{"compound": "16-formula-unit rock-salt MgO supercell with 2 Al_Mg and 1 V_Mg", "system": "lowest-energy configuration found, relaxed to zero stress, space group I4/mmm", "method": "PBEsol", "remark": "not checked against measurements", "calculated bandgap [eV]": 4.74}
{"compound": "polar Pca2₁ phase of Hf0.5Zr0.5O2 with 12.5 cat.% Y and compensating vacancies on 3.12% of O sites", "system": "in-plane lattice fixed to the polar phase's (111) plane at -2% biaxial strain, most stable orientation of this phase, one Hf14Zr14Y4O62 special quasirandom structure", "method": "r2SCAN+rVV10", "remark": "not checked against measurements", "calculated bandgap (counting any defect levels) [eV]": 4.24}
{"compound": "monoclinic P21/c polymorph of HfO2 doped with lanthanum (6.25% of metal sites, each cation plane normal to the polar phase's b axis filled before the adjacent one is started) and compensated by oxygen vacancies (1.56% of oxygen sites)", "system": "supercell of Hf30La2O63, σij = 0 for all components", "method": "PBEsol", "remark": "not checked against measurements", "calculated bandgap (counting any defect levels) [eV]": 3.58}
{"compound": "boron and lanthanum co-doped zinc blende AlN, 8.33 at.% B and 8.33 at.% La on the cation sublattice", "system": "fully relaxed, single Al40B4La4N48 SQS", "method": "r2SCAN+rVV10", "remark": "the same calculation in HSE06 missed its lab check", "calculated bandgap (counting any defect levels) [eV]": 2.93}